Computed values

We ran r²SCAN on CuAu2Zn in I-4m2 and found that its plasma frequency is 8.45 eV, its rms Fermi velocity is 12.2 ×10⁵ m/s, its resistivity times mean free path is 8.54 ×10⁻¹⁶ Ω m², its lowest plasma frequency is 8.14 eV, its highest plasma frequency is 9.04 eV and its resistivity times mean free path along best axis is 7.43 ×10⁻¹⁶ Ω m².

We ran r²SCAN on Ra2GdTaO6 in Fm-3m, No. 225 and found that its mean Bader charge (Ra) is 1.62 e, its mean Bader charge (Gd) is 2.12 e, its mean Bader charge (Ta) is 2.99 e and its mean Bader charge (O) is -1.39 e.